Computed values

a photodiode's simulation (drift-diffusion, with HSE06's gap and AMSET on r2SCAN's bands) run on AuScS2 in R-3m finished: photodiode bandwidth = 4.81 GHz, bandwidth-efficiency product = 4.81 GHz, saturation current density = 255.1 A/cm², quantum efficiency at 355 nm = 100 %
a photodiode's simulation (drift-diffusion, with HSE06's gap and AMSET on r2SCAN's bands) run on tetragonal thallium indium telluride finished: photodiode bandwidth = 8.64 GHz, bandwidth-efficiency product = 8.64 GHz, saturation current density = 1175.0 A/cm², quantum efficiency at 530 nm = 100 %